Computed values

HSE06 run on regular Si-O bond near the interface of HfO2/SiO2 on Si(001), 1.7 Å into the amorphous SiO2 from interface 1, the upper (001) face of Si against SiO2, total charge 0, reaction: among the atoms of Si-O + H2O, a step that breaks Hf-O and O-H and forms O-H and Si-O (remark: one path at one site in one model; an end point may not be fully relaxed; not checked against measurements) finished: reaction energy (final less initial state) = 2.41 eV
harmonic free energies on r2SCAN+rVV10//rev-vdW-DF2 run on NH₃ adsorbed on Hf/N-terminated HfN(100), 1.03 nm² cell (remark: not checked against measurements; rough, and ignores reactions) finished: equilibrium coverage (200 °C, under 10 Pa of NH3) = 4.9 per nm², equilibrium coverage (300 °C, under 10 Pa of NH3) = 0.0 per nm², equilibrium coverage (400 °C, under 10 Pa of NH3) = 0.0 per nm²